DFT results

Formula, Symmetry, Method, Result
tetragonal beryllium tin antimonide (BeSnSb2), I-42d, "the study of doping limits (r2SCAN, against HSE06's band edges)", depth of the n-type pinning level below the bottom of the conduction band -0.18 eV; p-type doping limit above the VBM -0.33 eV
triclinic RuSi4P4, P1, "the study of doping limits (r2SCAN, against HSE06's band edges)", "depth of the n-type pinning level below the bottom of the conduction band -0.17 eV; p-type doping limit above the VBM 0.40 eV; min(n-type doping limit below CBM, p-type doping limit above VBM) -0.17 eV"
monoclinic scandium titanium oxide (Sc2Ti2O7), C2/m, "the study of doping limits (r2SCAN, against HSE06's band edges)", "depth of the n-type pinning level below the bottom of the conduction band 0.30 eV; p-type doping limit above the VBM 2.16 eV; min(n-type doping limit below CBM, p-type doping limit above VBM) 0.30 eV"
beta-NaFeO2-type CdGeN2, -, "the study of doping limits (r2SCAN, against HSE06's band edges)", "depth of the n-type pinning level below the bottom of the conduction band -1.14 eV; p-type doping limit above the VBM 1.43 eV; min(n-type doping limit below CBM, p-type doping limit above VBM) -1.14 eV"
rhombohedral Mg2P2Se6, R-3, "the study of doping limits (r2SCAN+rVV10, against HSE06's band edges)", depth of the n-type pinning level below the bottom of the conduction band 0.87 eV; p-type doping limit above the VBM 0.19 eV
orthorhombic CdAlSbTe, Pmn21, "the study of doping limits (r2SCAN+rVV10, against HSE06's band edges)", depth of the n-type pinning level below the bottom of the conduction band 0.45 eV
rhombohedral Al4C3, -, "the study of doping limits (r2SCAN, against HSE06's band edges)", depth of the n-type pinning level below the bottom of the conduction band -0.154 eV; p-type doping limit above the VBM 0.10 eV
monoclinic Cd3Se2S, Cc, "the study of doping limits (r2SCAN, against HSE06's band edges)", depth of the n-type pinning level below the bottom of the conduction band -0.984 eV; p-type doping limit above the VBM -0.12 eV